Calculated properties

triclinic TiSn₄Ge₃O₁₂ in P1̄, #2; r2SCAN; volume 15.6 Å³ per atom
rhombohedral W₆MoSe₆S₈ in R3, #146, V_Mo×, μ_Mo at the Mo-rich limit; r2SCAN+rVV10; formation energy 6.11 eV
orthorhombic niobium carbide Nb₂C in Pbcn, #60, isolated Cu solute atom; r2SCAN; heat of solution of Cu 2.63 eV; heat of solution of Cu at saturation 2.63 eV; change of volume by one atom of Cu -3.9 Å³; excess of the heat at saturation over that from the element 0.00 eV
hexagonal intermetallic Pt₄Ag₃Au₅ in P6̄2m, #189, (0001) surface plane, slab: large; BEEF-vdW, on RPBE's structures; adsorption energy of OH by BEEF-vdW 1.17 eV; adsorption energy of OOH by BEEF-vdW 4.06 eV; adsorption energy of OH less that of OOH by BEEF-vdW -2.89 eV
Pb3Hf2O10 in P21/c; r2SCAN; net magnetic moment 0.00 μB per atom
LiRh3O6 in P2/m; r2SCAN (remark: the magnetic order is undecided); largest atomic moment 0.19 μB; magnetisation 0.08 T; size of the spin polarisation at Fermi level 42 %; lead of parallel spins over the best other order 0.0 meV per magnetic atom
rhombohedral barium mercury oxide BaHgO₂ in R3̄m, #166; HSE06; calculated band gap 3.98 eV
rhombohedral Cu₆MnSb₆SiF₄₂ in R3̄, #148; r2SCAN (remark: the magnetic order is undecided); largest atomic moment 4.22 μB; magnetisation 0.07 T; lead of parallel spins over the best other order 0.0 meV per magnetic atom